free pair of neutral manganese and krypton atoms, lowest potential curve found, separated-atom asymptote set to zero
functional: scalar-relativistic Hartree-Fock
remark: not checked against measurements
interaction energy (0.6 Å apart): 853.0 eV
interaction energy (0.7 Å apart): 511.5 eV
interaction energy (0.8 Å apart): 312.9 eV
interaction energy (0.9 Å apart): 195.6 eV
interaction energy (1 Å apart): 127.4 eV
interaction energy (1.1 Å apart): 84.63 eV

an isolated pair of neutral Zn and I atoms, lowest electronic state found, classical scattering by the repulsive part of the potential, by centre-of-mass energy
functional: scalar-relativistic r2SCAN
remark: not checked against measurements
momentum-transfer cross section (at 100 eV): 4.50 Å²
momentum-transfer cross section (at 300 eV): 2.88 Å²
momentum-transfer cross section (at 1000 eV): 1.62 Å²
momentum-transfer cross section (at 3000 eV): 0.849 Å²

electron-impact dissociative attachment of NbH3 gas forming NbH2 and H⁻
functional: ωB97M-V//ωB97X-D3(BJ)
remark: not checked against measurements; a structure keeps a stray imaginary mode
thermochemical threshold energy at 0 K: 2.02 eV

bare (100) face of TiN, N atom (bonded to 2 C and Ta, and to Ti of the surface; one of 3 alike) of intact adsorbed Ta(NMe2)5, areal coverage of 0.86 per square nanometer
functional: RPBE ΔSCF on r2SCAN+rVV10 geometries
remark: its lab check passed, but had no case like this
core-level N 1s binding energy (from the Fermi level, calibrated to one measured line): 398.86 eV
core-level N 1s binding-energy shift (relative to the substrate's own line): 1.64 eV

bare Ir(111), etch step CCl4(g) → CCl (on 1 Ir) + Cl (on 1 Ir) + 2 Cl (each on 3 Ir) (CCl4 breaking its C-Cl bond), 1.02 nm² cell
functional: transition-state theory on RPBE//r2SCAN+rVV10
remark: not checked against measurements; a structure isn't fully relaxed
log10 of the rate of crossing the barrier in s⁻¹ (from the gas at 1 Torr, per free site, 600 °C): -4.3

gaseous Mo(CO)(CNMe)⁻, doublet, anion of: carbonyl(methyl isocyanide)molybdenum
functional: r2SCAN-D4//ωB97X-D3(BJ)
electronic energy of the quartet relative to the doublet: 0.37 eV

S vacancy near the interface of amorphous HfO2 on one-layer MoS2, 1.5 Å from interface 2 on the monolayer MoS2 side, 3-fold Mo-coordinated site
functional: HSE06+D3(BJ)
remark: one site in one model; a broken-symmetry spin state; this method missed its lab check
isotropic Mo-95 hyperfine coupling of the atom with the most spin (charge state -1): 40.3 MHz

amorphous In-Ga oxide (In:Ga = 1:1), Ga atom (bonded to 5 O; to 4 O without the defect; 3.21 Å from the defect) at interstitial H (charge -1; as H on metal; nearest metals Ga at 1.5 Å, In at 1.9 Å, In at 3.1 Å, Ga at 3.2 Å and Ga at 3.2 Å)
functional: HSE06 on r2SCAN geometries
remark: such values missed their lab check; a learned potential made the glass; usually not the lowest form at this charge; the sign means little, as η is near 1
quadrupole coupling C_Q of ⁷¹Ga: 15.5 MHz

1,3-dimethylimidazol-2-ylidene adsorbed on bare monoclinic WO3(001), 0.92 intact molecules per nm²
functional: r2SCAN+rVV10
remark: a self-trapped state could be lower; the gap nearly closes, so it's sensitive to the cell and method
nonlocal dispersion term of the adsorption energy: -0.50 eV

(-111)-oriented monoclinic HfO2 after surface hydroxylation (2.3 × 10¹⁴ terminal and 2.3 × 10¹⁴ bridging OH groups/cm²), reacted Hf(NMe2)4 (split into C6H18HfN3 (on Hf and O) and C2H7N (with H from the slab, with no bond to the surface)), areal coverage of 0.76 per square nanometer
functional: r2SCAN on r2SCAN+rVV10 geometries
remark: other products may be lower
shift of the vacuum level by the adsorbate (relative to the adsorbate-free surface): -0.53 eV

MgCl2(10-14), reaction Mg(NMe2)* + Cl* → Mg vacancy + MgCl(NMe2)(g) at a top Mg atom (originally bonded to 5 Cl), 1.56 nm² cell
functional: r2SCAN+rVV10
remark: not checked against measurements
desorption energy of the etch product: 3.88 eV

tetragonal P42/nmc phase of ZrO2 with Si on 6.25% of the cation sublattice and charge-uncompensated vacancies on 3.12% of the O sublattice, zero stress, one Zr30Si2O62 special quasirandom structure (SQS)
functional: DFT (r2SCAN)
remark: not checked against measurements
shortest edge of the pseudocubic cell: 5.069 Å
middle edge of the pseudocubic cell: 5.072 Å
longest edge of the pseudocubic cell: 5.202 Å

Si-Si bond oxidation by H2O2 in water (silicon cluster model Si(SiH3)3-SiH3), 3 extra explicit H2O, [etchant] = 1 M, multistep oxidation pathway
functional: ωB97M-V/SMD//B3LYP-D4
remark: this method missed its lab check
Gibbs energy barrier at 25 °C (largest rise from the reactants or any minimum reached first): 128.5 kJ/mol
log10 of the Eyring rate per bond in s⁻¹ (25 °C, 1 mol/L of etchant): -9.7
log10 of the second-order Eyring rate constant per bond in L mol⁻¹ s⁻¹ (25 °C, dilute limit): -9.7

gas-phase reaction AlH2(NH2) → AlH2 + NH2
functional: CCSD(T)//PBE0-D3(BJ)
remark: not checked against measurements
bond dissociation enthalpy at 298 K: 456.7 kJ/mol

a-In–Ga–Zn–O with cation ratio In:Ga:Zn = 4:2:3, In atom (bonded to 5 O; 3.09 Å from the defect) at interstitial H (charge -1; as a hydroxyl; nearest metals Ga at 2.2 Å, Zn at 2.2 Å, Ga at 2.5 Å, Zn at 2.6 Å and In at 3.1 Å)
functional: LAK on r2SCAN geometries
remark: such values missed their lab check, which had only other elements; a learned potential made the glass; metals trap two of the electrons, and in HSE06 such forms are almost never as stable as charge +1; includes a lasting rearrangement of the glass
quadrupole coupling C_Q of ¹¹⁵In: 223 MHz

the aqueous equilibrium [Si(C4H4O6)(OH)3]⁻ ⇌ [Si(C4H3O6)(OH)3]²⁻ + H⁺, ligand, in any protonation state: L-tartrate
functional: ωB97M-V/C-PCM//B3LYP-D4 with no outer waters and a literature proton hydration energy
remark: the same calculation in ωB97M-V/SMD missed its lab check
pKa at 25 °C: 4.8